{"compound": "MgTa3B8", "space_group": "P6/mmm", "method": "r2SCAN", "energy width ΔE of the hyperbolic window [eV]": 0.00}
{"compound": "RuPtGaAl", "space_group": "Pmmm", "method": "r2SCAN", "Ru quadrupolar asymmetry parameter ηQ": 0.08, "principal component of the electric field gradient at the platinum site [×10²¹ V/m²]": 19.3, "Pt quadrupolar asymmetry parameter ηQ": 0.28}
{"compound": "glassy Zr0.5Pt0.3Cu0.12B0.08", "method": "r2SCAN", "remark": "a learned potential made the glass; the density missed its lab check", "mean coordination by solid-angle shells": 11.757, "mean bond length by solid-angle shells [Å]": 2.935}
{"compound": "Bi0.7Nb0.3O1.8 glass", "method": "r2SCAN", "remark": "a learned potential made the glass", "static k value": 33.017}
{"compound": "cubic caesium silver antimony chloride", "system": "geometry optimized at the r²SCAN+rVV10 level", "method": "evGW0", "calculated minimum direct band gap [eV]": 4.19}
{"compound": "cubic CuCl(110) grown on tetragonal Si3Ge(112) [diamond structure (110)]", "method": "r²SCAN+rVV10", "potential step due to the interface dipole [eV]": -0.47}
{"compound": "La3Ni3Ir", "space_group": "Cmcm", "method": "r2SCAN", "principal component of the electric field gradient at the iridium site [×10²¹ V/m²]": 32.5, "Ir quadrupolar asymmetry parameter ηQ": 0.79, "magnitude of e²qQ/h at the Ir site [MHz]": 641, "highest nuclear quadrupole resonance frequency of iridium [MHz]": 352}
{"compound": "Sc6AlBi2", "space_group": "P-62m", "method": "r2SCAN", "spin wave stiffness D [meV Å²]": 525, "Aex [pJ/m]": 5.5}
{"compound": "SrRuSbO6", "space_group": "P-31m", "system": "randomly substituted solid solution", "method": "r2SCAN", "mean magnitude of ms(Ru) inside atomic spheres [Bohr magnetons]": 1.48, "mean magnitude of ms(O) inside atomic spheres [Bohr magnetons]": 0.05}
{"compound": "Bi2MnTeO8", "space_group": "C2/m", "method": "r²SCAN+U", "resistivity–mean free path product along the worst axis [×10⁻¹⁶ Ω m²]": 290}
{"compound": "Ca3Al2N4", "space_group": "C2/c", "system": "interstitial N, in the growth that favours it most", "method": "r²SCAN with HSE06 band edges", "formation energy at the VBM for charge state +1 [eV]": 1.62}
{"compound": "Mg7Au2", "space_group": "P-3m1", "system": "197Au Mössbauer spectroscopy", "method": "r2SCAN", "quadrupolar splitting for Au [mm/s]": 0.98, "principal component of the electric field gradient at the gold site [×10²¹ V/m²]": 9.28, "Au quadrupolar asymmetry parameter ηQ": 0.00}
{"compound": "Y2ScAs2", "space_group": "P4/mbm", "method": "r2SCAN", "TC [K]": 75}
{"compound": "MnIn2OsO8", "space_group": "Cmmm", "method": "r²SCAN+U", "principal component of the electric field gradient at the osmium site [×10²¹ V/m²]": 23.1, "Os quadrupolar asymmetry parameter ηQ": 0.64, "magnitude of e²qQ/h at the Os site [MHz]": 481, "highest nuclear quadrupole resonance frequency of osmium [MHz]": 256}
{"compound": "Tl2IrBr2Cl4", "space_group": "C2/m", "method": "r²SCAN+rVV10", "Ir spin moment magnitude (with SOC) [Bohr magnetons]": 0.03, "total spin magnetic moment with spin-orbit coupling [μB per formula unit]": 0.06}
{"compound": "Co3Ru", "space_group": "P-6m2", "method": "r2SCAN", "remark": "Frozen waves, with the older PAW data and other k-points and smearing, don't reproduce the mode at 144 cm⁻¹, so its frequency and any shift are doubtful", "pressure derivative of the highest mode frequency [cm-1/GPa]": 2.1, "Grüneisen parameter γi of the highest-wavenumber mode": 2.04, "minimum mode Grüneisen parameter γ_min (ω ≥ 50 cm-1)": 2.0}
{"compound": "orthorhombic BaPd(010)/emplectite BiCuS2(001)", "method": "r²SCAN+rVV10 with HSE06 band edges", "remark": "this method failed a lab check: a barrier's change between two metals on one substrate", "Schottky barrier height for electrons [eV]": 0.08}
{"compound": "2H-molybdenum(IV) telluride", "space_group": "P63/mmc", "system": "antisite Te on the Mo sublattice (TeMo)", "method": "r²SCAN+rVV10 with HSE06 band edges", "ZPL energy for hole capture by the -1 charge state [eV]": 0.63, "Franck-Condon shift dFC for capture of a hole by a center of charge -1 [eV]": 0.03, "peak photon energy emitted if hole capture by the -1 charge state is radiative [eV]": 0.60, "emission FWHM at 300 K for hole capture in charge state -1 [eV]": 0.10}
{"compound": "V3MnRu2", "space_group": "P4/mmm", "method": "r²SCAN+SOC", "orbital moment per Mn atom (M ∥ c) [Bohr magnetons]": 0.013, "orbital moment per Ru atom (M ∥ c) [Bohr magnetons]": 0.022, "Mn orbital magnetic moment (spin quantization axis along a) [Bohr magnetons]": 0.014, "Ru orbital magnetic moment (spin quantization axis along a) [Bohr magnetons]": 0.022}
{"compound": "1T-Gd2CBr2", "method": "r²SCAN+SOC", "orbital moment per Gd atom (M ∥ c) [Bohr magnetons]": 0.009, "Gd orbital magnetic moment (spin quantization axis along a) [Bohr magnetons]": 0.010}
{"compound": "Cu8AuAl2", "space_group": "C2/m", "method": "r2SCAN", "principal component of the electric field gradient at the gold site [×10²¹ V/m²]": 4.21, "Au quadrupolar asymmetry parameter ηQ": 0.92, "magnitude of e²qQ/h at the Au site [MHz]": 55.7, "highest nuclear quadrupole resonance frequency of gold [MHz]": 31.5}
{"compound": "orthorhombic Gd3NbO7(100) grown on orthorhombic Sc2S3(001)", "method": "r²SCAN+rVV10", "interfacial dipole shift [eV]": -3.24}
{"compound": "Hf3Mn2Ir", "space_group": "P4/mmm", "method": "r2SCAN", "shear elastic modulus [GPa]": 57.1, "elastic modulus (E) [GPa]": 155, "Ranganathan–Ostoja-Starzewski anisotropy index": 0.49}
{"compound": "Cu2ZnGeTe3S", "space_group": "Cm", "method": "r²SCAN+rVV10", "one-dimensional rms displacement of Cu atoms at 298 K [Å]": 0.124, "one-dimensional rms displacement of Zn atoms at 298 K [Å]": 0.118, "one-dimensional rms displacement of Ge atoms at 298 K [Å]": 0.096, "one-dimensional rms displacement of Te atoms at 298 K [Å]": 0.099, "one-dimensional rms displacement of S atoms at 298 K [Å]": 0.099}
{"compound": "CrMn2Ni", "space_group": "P4/mmm", "method": "r²SCAN+SOC", "orbital moment per Cr atom (M ∥ c) [Bohr magnetons]": -0.012, "orbital moment per Mn atom (M ∥ c) [Bohr magnetons]": 0.010, "Cr orbital magnetic moment (spin quantization axis along a) [Bohr magnetons]": -0.012, "Mn orbital magnetic moment (spin quantization axis along a) [Bohr magnetons]": 0.010}
{"compound": "W on CdZnTe2(110)", "method": "r2SCAN", "areal energy density of the interface [J m-2]": 2.09}
{"compound": "In0.25Al0.75N/GaN on GaN(0001)", "method": "HSE06+SOC", "remark": "this method failed a lab check: barrier for holes", "valence band lineup (In0.25Al0.75N measured from GaN) [eV]": -0.307}
{"compound": "V6FeGa", "space_group": "Amm2", "method": "r²SCAN+SOC", "orbital magnetic moment of iron with spins along the b axis [Bohr magnetons]": 0.034, "Fe orbital magnetic moment (spin quantization axis along a) [Bohr magnetons]": 0.036}
{"compound": "n = 2 Ruddlesden–Popper Sr3Ti2O7", "system": "vanadium on the Ti site, optimal growth conditions for forming the defect", "method": "r²SCAN with HSE06 band edges", "energy of defect formation with the Fermi level at the gap centre [eV]": -0.63}
{"compound": "ordered Hg0.25Zn0.75O", "space_group": "Pmn21", "method": "HSE06+SOC", "thermoelectric power of the undoped crystal at 600 K with density-of-states scattering [μV K⁻¹]": -1014, "thermoelectric power of the undoped crystal at 900 K with density-of-states scattering [μV K⁻¹]": -667}
{"compound": "Fe(SO4)F", "space_group": "C2/c", "system": "at 600 K", "method": "r²SCAN+U", "phonon frequency at 50% of cumulative κ_lat (grain size 100 nm) [cm-1]": 84, "phonon frequency at 90% of cumulative κ_lat (grain size 100 nm) [cm-1]": 338}
{"compound": "Sm5DyN6", "space_group": "C2/m", "method": "r2SCAN", "formation energy [eV per atom]": -1.8}